| Compound | Case | Functional | Remark | Result |
|---|---|---|---|---|
| 3-layer stack of BN in Ab Ca Ac stacking | atomic planes listed from the bottom, A/B/C for anions and a/b/c for cations | rev-vdW-DF2 | not checked against measurements | VBM relative to the vacuum level above -6.038 eV; conduction band edge E$_c$ relative to the vacuum level on the upper side -1.701 eV |
| a stack of WSe2, MoSe2 and WSe2 (bottom to top) in AbA BcB AbA stacking | sites lettered from the bottom, anions in capitals, strained to a common lattice | optB86b-vdW | not checked against measurements | VBM relative to the vacuum level above -5.128 eV; conduction band edge E$_c$ relative to the vacuum level on the upper side -3.998 eV |
| 5-layer stack of WS2 in AbA BcB CaC BcB CbC stacking | atomic planes listed from the bottom, A/B/C for anions and a/b/c for cations | r²SCAN+rVV10 | not checked against measurements | VBM at Γ relative to the vacuum level above -5.300 eV; contribution of layer 1 from the bottom to the valence band maximum 4 %; contribution of layer 2 from the bottom to the valence band maximum 24 %; contribution of layer 3 from the bottom to the valence band maximum 43 %; contribution of layer 4 from the bottom to the valence band maximum 24 %; contribution of layer 5 from the bottom to the valence band maximum 4 % |
| polar AbA BcB configuration of parallel bilayer MoSe$_2$ | biaxial strain ε = +1%, site order: bottom to top, uppercase = anion | HSE06 on r²SCAN+rVV10 geometries | not checked against measurements | VBM at Γ relative to the vacuum level above -5.546 eV; contribution of layer 1 from the bottom to the valence band maximum 47 %; contribution of layer 2 from the bottom to the valence band maximum 53 %; E$_{CBM}$ at K w.r.t. the vacuum above the top surface -4.027 eV; layer-resolved CBM weight (layer 1, numbered bottom to top) 100 %; layer-resolved CBM weight (layer 2, numbered bottom to top) 0.00 % |
| stack of α-In2Se3 (fourfold side up), α-In2Se3 (fourfold side down) and α-In2Se3 (fourfold side down) (bottom to top) in AcBbA CbBaC AbBcA stacking | atomic planes listed from the bottom, A/B/C for anions and a/b/c for cations | rev-vdW-DF2 | not checked against measurements; rough, as the gap is nearly or fully closed | VBM relative to the vacuum level above -6.477 eV; conduction band edge E$_c$ relative to the vacuum level on the upper side -6.559 eV |
| 5-layer stack of InSe in AbbA CaaC AbbA CaaC AbbA stacking | atomic planes listed from the bottom, A/B/C for anions and a/b/c for cations | rev-vdW-DF2 | not checked against measurements | VBM relative to the vacuum level above -5.588 eV; conduction band edge E$_c$ relative to the vacuum level on the upper side -5.066 eV |
| nanosheet of WSe$_2$ with 5 layers arranged as AbA BcB AbA BaB AcA | atomic planes listed from the bottom, A/B/C for anions and a/b/c for cations | rev-vdW-DF2 with spin-orbit coupling | not checked against measurements | VBM at Γ relative to the vacuum level above -5.068 eV; contribution of layer 1 from the bottom to the valence band maximum 8 %; contribution of layer 2 from the bottom to the valence band maximum 36 %; contribution of layer 3 from the bottom to the valence band maximum 34 %; contribution of layer 4 from the bottom to the valence band maximum 18 %; contribution of layer 5 from the bottom to the valence band maximum 4 % |
| bilayer of MoSSe (Se-Mo-S from the bottom) on MoSSe (S-Mo-Se from the bottom) in AbA BaB stacking | atomic planes listed from the bottom, A/B/C for anions and a/b/c for cations | rev-vdW-DF2 | not checked against measurements | VBM relative to the vacuum level above -6.071 eV; conduction band edge E$_c$ relative to the vacuum level on the upper side -4.820 eV |
| a 5-layer stack of MoS2 in AbA BcB AbA BcB CbC stacking | sites lettered from the bottom, anions in capitals | optB86b-vdW | not checked against measurements | VBM relative to the vacuum level above -5.525 eV; conduction band edge E$_c$ relative to the vacuum level on the upper side -4.545 eV |
| α-In$_2$Se$_3$-type Ga$_2$Se$_3$ bilayer with AbBcA BaCcB stacking and the fourfold-coordinated cations of both layers away from the interface | atomic planes listed from the bottom, A/B/C for anions and a/b/c for cations | rev-vdW-DF2 with spin-orbit coupling | not checked against measurements | valence band edge position E$_V$ relative to E$_{vac}$ above the slab (at 0.33 of the path from Γ to M) -4.994 eV; contribution of layer 1 from the bottom to the valence band maximum 74 %; contribution of layer 2 from the bottom to the valence band maximum 26 %; conduction band edge at Γ with respect to the vacuum level above the slab -4.312 eV; layer-resolved CBM weight (layer 1, numbered bottom to top) 46 %; layer-resolved CBM weight (layer 2, numbered bottom to top) 54 % |
| 180°-twisted HfS$_2$ bilayer with AbC AcB stacking | atomic planes listed from the bottom, A/B/C for anions and a/b/c for cations | HSE06 on r²SCAN+rVV10 geometries | not checked against measurements | VBM at Γ relative to the vacuum level above -6.978 eV; contribution of layer 1 from the bottom to the valence band maximum 63 %; contribution of layer 2 from the bottom to the valence band maximum 37 %; conduction band edge at M with respect to the vacuum level above the slab -4.941 eV; layer-resolved CBM weight (layer 1, numbered bottom to top) 28 %; layer-resolved CBM weight (layer 2, numbered bottom to top) 72 % |
| bilayer of α-In2Se3-type Ga2S3 (fourfold side down) in AbBcA BcCaB stacking | atomic planes listed from the bottom, A/B/C for anions and a/b/c for cations | rev-vdW-DF2 with spin-orbit coupling | not checked against measurements | valence band edge position E$_V$ relative to E$_{vac}$ above the slab (at 0.31 of the path from Γ to M) -6.957 eV; contribution of layer 1 from the bottom to the valence band maximum 0.00 %; contribution of layer 2 from the bottom to the valence band maximum 100 %; conduction band edge at Γ with respect to the vacuum level above the slab -6.613 eV; layer-resolved CBM weight (layer 1, numbered bottom to top) 96 %; layer-resolved CBM weight (layer 2, numbered bottom to top) 4 % |